First-principles data

formula	symmetry	case	theory	remark	result
N dangling bond (backed by three Ga) with S in place of the N near the interface of Al2SiO5 on GaN(0001)	-	at a depth of 1.2 Å in GaN, measured from interface 2 between its N face (000-1) and Al2SiO5	HISS	one site in one model; shallow levels aren't counted	lowest-energy charge state with the Fermi level at the GaN valence band edge 1 e; charge state with the lowest formation energy for E_F at the CBM of GaN 0.00 e
carbon-doped oxide (SiCOH) with two CH3 for every three Si (amorphous Si27C18O45H54 model)	-	reaction Si-O + H2S → Si-SH + H-O of one molecule with one Si-O bond, one site selected for low final-state energy, d(Si–O) = 1.64 Å, ∠Si–O–Si = 134°, attacked Si with 3 O and 1 C neighbors, leaving O with 2 Si	rev-vdW-DF2 on r²SCAN+rVV10 geometries	the same calculation in r2SCAN+rVV10 missed its lab check on reaction energies; the glass is a bond-switching model; includes a lasting rearrangement of the glass	energy of the product minus that of the free molecule plus the empty glass 0.17 eV
Ge2 Ni1 Y1	Cmcm, No. 63	structure optimized with r2SCAN, axes chosen so that b > c > a	HSE06 + Boltzmann transport with a constant mean free path	the same calculation in r2SCAN missed its lab check	effective carrier density derived from the magnitude of the averaged Hall coefficient at 295 K 2.54 ×10²² cm⁻³; Hall mobility at 295 K normalized to a 1 nm mean free path 1.65 cm2/V·s
antimony-doped GaN, hexagonal BN-like polymorph with planarity enforced, 8.33% cation-site doping	-	stress-free, Ga44Sb4N48 SQS supercell, one configuration	LDA	not checked against measurements	unit-cell parameter a 3.345 Å; lattice parameter c 4.688 Å
gaseous InMeEt⁻	-	singlet, anion of: ethyl(methyl)indium	ωB97X-D3(BJ)	-	In partial atomic charge (Hirshfeld) -0.14 e; q_Hirshfeld(CH₃) -0.42 e; q_Hirshfeld(Et) -0.45 e
antiparallel bilayer of WS2 midway between AbA BaB and AbA CbC stacking	-	sites labeled bottom to top, uppercase for anions and lowercase for cations	RPA@PBEsol on r²SCAN+rVV10 geometries	not checked against measurements; sensitive to the layer spacing, which this method didn't relax	relative energy with respect to AbA BaB stacking 18.95 meV per unit cell
gas-phase dissociation SnCl4(NHMe2) → SnCl4 + HNMe2	-	-	B2GP-PLYP-D3(BJ)//ωB97X-D3(BJ)	not checked against measurements	bond dissociation energy at 0 K 0.89 eV
clean NiSi(010) (Pnma setting, b the shortest axis)	-	surface Si atom (bonded to 4 Ni and Si, and to O of the adsorbate; level with the adsorbate-free surface's top heavy atom) beside intact adsorbed W(CO)6, at a coverage of 0.89/nm²	RPBE ΔSCF on r²SCAN+rVV10 geometries	its lab check passed, but had no case like this; the thin slab distorts; the surface is metastable, as it has a lower form; a bond of the surface opens	binding energy of the Si 2p3/2 photoemission line (zero at the Fermi level, calibrated using one measured line) 99.98 eV; Si 2p3/2 binding energy shift relative to the substrate peak 0.30 eV
otherwise H-passivated 4H-SiC(000-1) surface with bilayer-high steps	-	reaction AlCl3(g) → AlCl2* + Cl* (dissociative adsorption) at two neighbouring atoms of a step's edge (bare Si and bare Si), lateral cell area of 2.62 nm²	rev-vdW-DF2//r²SCAN+rVV10	not checked against measurements; a structure isn't fully relaxed; its electronic state is in doubt	precursor-state adsorption energy before reaction (negative = bound) -3.27 eV
PF(ads) on hex. MoSi2(10-11) (Si-term.)	-	-	optB88-vdW//rev-vdW-DF2	the same calculation in rev-vdW-DF2 missed its lab check	formation energy (gas-phase references: HF, PH3, H2) -1.14 eV
amorphous In-Ga-Zn oxide (In:Ga:Zn = 10:1:1)	-	O atom (neighbours In at 2.10 Å (which has 6 O), In at 2.19 Å (6 O), In at 2.26 Å (6 O), In at 2.37 Å (6 O)), defect-free, quenched sample 1, 1 eV broadening, energy scale calibrated to ZnO's measured peak	r²SCAN with half a core hole	not checked against measurements; a learned potential made the glass	O K-edge XANES peak height (absolute cross section, peak 1 of 2) 1.10 Mb; O K-edge XANES peak height (absolute cross section, 2nd of 2 peaks) 1.13 Mb
on-top (AbA AbA) configuration of parallel double-layer MoSe2	-	out-of-plane pressure of 0.5 GPa, stacking labeled bottom to top, anions in uppercase	HSE06-D3(BJ) on r²SCAN+rVV10 geometries	not checked against measurements; sensitive to the layer spacing, which this method didn't relax	relative stacking enthalpy (AbA BcB set to zero) 153.23 meV per unit cell
reaction CH3OH* + F* → CH3O* + HF* on the Ru(0001) surface	-	-	optB88-vdW//rev-vdW-DF2	the same calculation in rev-vdW-DF2 missed its lab check; a lower minimum lies just before the saddle	barrier height from the separately adsorbed reactants 0.22 eV
bilayer of MoSSe (Se-Mo-S from the bottom) on MoSSe (S-Mo-Se from the bottom) sliding from AbA BaB to AbA CbC stacking	-	sites labeled bottom to top, uppercase for anions and lowercase for cations	LDA	not checked against measurements; the LDA lacks long-range dispersion	interlayer binding energy E_b (AbA BaB stacking) 13.64 meV/Å^2
M-phase (P21/c) HfO2 (-111) film with 5 layers of metal ions and vacuum on both sides	-	adsorbate density 1 H2O/44 Å² on each face	r²SCAN on r²SCAN+rVV10 geometries	not checked against measurements	E_form from bulk monoclinic P21/c and free molecular H2O at 0 K 189.9 meV per cation
C on O's site in a stack of amorphous Al2O3 between TiN(001) electrodes	-	2.1 Å from the electrode's outer plane at interface 1, at a site bonded to 3 Al + 1 Ti, 8.6×10¹³ per cm²	HSE06	one site in one model	Bader charge transfer from defect to electrode, in electrons gained by the electrode -0.85; Bader partial charge of C -2.48 e